{"formula": "Au4W", "sg": "#87", "xc": "HSE", "remark": "without LO-TO splitting", "ω_max(Γ) [cm-1]": 151}
{"formula": "TiIn2NaCl6", "sg": "#148", "xc": "PET-OMat-S (machine-learned potential)", "remark": "without LO-TO splitting", "ω_max(Γ) [cm-1]": 275}
{"formula": "Zn6SSe2Te3", "sg": "#25", "xc": "GGA-PBEsol", "remark": "without LO-TO splitting", "ω_max(Γ) [cm-1]": 290}
{"formula": "Cu3BeTe4", "sg": "#215", "xc": "N12", "remark": "without LO-TO splitting", "ω_max(Γ) [cm-1]": 499}
{"formula": "NbS2", "case": "sheet, +1% uniaxial strain in its plane, at right angles to a shortest lattice vector", "xc": "r²SCAN", "remark": "without LO-TO splitting", "ω_max(Γ) [cm-1]": 401}
{"formula": "Co2RuNb", "sg": "#38", "xc": "PET-OMat-S (machine-learned potential)", "remark": "without LO-TO splitting", "ω_max(Γ) [cm-1]": 262}
{"formula": "Sr2IrPt3Al4", "sg": "P-4m2", "xc": "PET-OMAD-S (machine-learned potential)", "remark": "without LO-TO splitting", "ω_max(Γ) [cm-1]": 345}
{"formula": "Au3Ag2MgSc", "sg": "#5", "xc": "GGA-PBEsol", "remark": "without LO-TO splitting", "ω_max(Γ) [cm-1]": 317}
{"formula": "trirutile-type TiLi2F6", "case": "under 9 GPa pressure", "xc": "GGA-PBEsol", "remark": "without LO-TO splitting", "ω_max(Γ) [cm-1]": 740}
{"formula": "Ni3Co", "sg": "#139", "xc": "GGA-PBEsol", "remark": "without LO-TO splitting", "ω_max(Γ) [cm-1]": 291}
{"formula": "WV6Si", "sg": "#200", "xc": "GGA-PBEsol", "remark": "without LO-TO splitting", "ω_max(Γ) [cm-1]": 325}
{"formula": "BiGaMg2O6", "sg": "#146", "xc": "vdW-DF2", "remark": "without LO-TO splitting", "ω_max(Γ) [cm-1]": 552}
{"formula": "AgLi3Cl4", "sg": "#160", "xc": "WC", "remark": "without LO-TO splitting", "ω_max(Γ) [cm-1]": 433}
{"formula": "ordered PbSe0.8Te0.2", "sg": "#164", "xc": "PET-OMat-S (machine-learned potential)", "remark": "without LO-TO splitting", "ω_max(Γ) [cm-1]": 128}
{"formula": "Ba2PtCuSb2", "sg": "P-6m2", "xc": "HSE", "remark": "without LO-TO splitting", "ω_max(Γ) [cm-1]": 178}
{"formula": "PdGe3P4", "sg": "#121", "xc": "SevenNet-l3i5 (machine-learned potential)", "remark": "without LO-TO splitting", "ω_max(Γ) [cm-1]": 342}
{"formula": "Cd2Pb4I11Br", "sg": "Pm", "xc": "rVV10", "remark": "without LO-TO splitting", "ω_max(Γ) [cm-1]": 130}
{"formula": "Ni4Ta3", "sg": "#139", "xc": "EAM (force field)", "remark": "doubtful: it relaxed to a cell whose proportions differ from the given one's by over 8%; without LO-TO splitting", "ω_max(Γ) [cm-1]": 246}
{"formula": "ZrSiTe", "case": "atomically thin sheet", "xc": "r²SCAN", "remark": "without LO-TO splitting", "ω_max(Γ) [cm-1]": 340}
{"formula": "P4SO6", "sg": "#14", "case": "under 1 GPa pressure", "xc": "PET-OMat-S+D3(BJ) (machine-learned potential)", "remark": "without LO-TO splitting", "ω_max(Γ) [cm-1]": 916}
{"formula": "Hg4Cd3STe6", "sg": "#160", "xc": "PET-OMAD-S (machine-learned potential)", "remark": "without LO-TO splitting", "ω_max(Γ) [cm-1]": 241}
{"formula": "Cu2C3S3", "sg": "#2", "xc": "PET-MAD-S 1.6 (machine-learned potential)", "remark": "without LO-TO splitting", "ω_max(Γ) [cm-1]": 1424}
{"formula": "AuPt3Sb8", "sg": "#148", "xc": "PET-MAD-S 1.6 (machine-learned potential)", "remark": "without LO-TO splitting", "ω_max(Γ) [cm-1]": 188}
{"formula": "InGaAl2Sb4", "sg": "P222", "xc": "MACE-MPA-0 (machine-learned potential)", "remark": "without LO-TO splitting", "ω_max(Γ) [cm-1]": 230}
{"formula": "GaYO3", "sg": "#74", "xc": "SevenNet-0+D3(BJ) (machine-learned potential)", "remark": "without LO-TO splitting", "ω_max(Γ) [cm-1]": 681}
{"formula": "Cu3Au5", "sg": "#123", "xc": "MACE-MPA-0 (machine-learned potential)", "remark": "without LO-TO splitting", "ω_max(Γ) [cm-1]": 183}
{"formula": "Mg2SnPb2Se5", "sg": "#107", "xc": "PET-OMat-S (machine-learned potential)", "remark": "without LO-TO splitting", "ω_max(Γ) [cm-1]": 244}
{"formula": "CuK2", "sg": "#191", "xc": "LDA", "remark": "without LO-TO splitting", "ω_max(Γ) [cm-1]": 146}
{"formula": "PtMo3S4Te4", "sg": "#160", "xc": "MACE-MPA-0 (machine-learned potential)", "remark": "without LO-TO splitting", "ω_max(Γ) [cm-1]": 385}
{"formula": "Mo2Co4AlTa", "sg": "#115", "xc": "PET-OMat-S (machine-learned potential)", "remark": "without LO-TO splitting", "ω_max(Γ) [cm-1]": 360}
{"formula": "Zn2CaO3", "sg": "#71", "xc": "GGA-PBEsol", "remark": "without LO-TO splitting", "ω_max(Γ) [cm-1]": 628}
{"formula": "VTi2SiC4", "sg": "P3m1", "xc": "PET-OMat-S (machine-learned potential)", "remark": "without LO-TO splitting", "ω_max(Γ) [cm-1]": 764}